Calculated properties

According to GGA-PBEsol, a (110)-oriented surface of tetragonal Ir3HfSc2 [P4/mmm, No. 123] (slab thickness = 6.6 Å) has a vacuum work function of 4.35 eV.
At the r²SCAN+SOC level, tetragonal WRb2ClBr5 [I4mm, No. 107] shows a DOS within ~0.4 eV of EF of 0.658 states/eV per atom.
According to PET-OMat-S (machine-learned potential), orthorhombic CrAsTe [Pca21, No. 29] has a polycrystalline shear modulus in the Voigt-Reuss-Hill approximation of 43.10 GPa, a VRH-averaged elastic modulus E of 107.6 GPa, a ν_VRH of 0.248, a longitudinal sound velocity vl (polycrystalline) of 4.472 km/s, a speed of sound (shear waves, polycrystal) of 2.590 km/s and an elastic Debye temperature θD of 305.8 K.
At the HSE level, a Ga_Zn center (site 2 of 3) in orthorhombic Sn3AlZn4Sr2 [C222, No. 21] (1 of 12 replaced) shows a DOS within ~0.4 eV of EF of 0.199 states/eV per atom.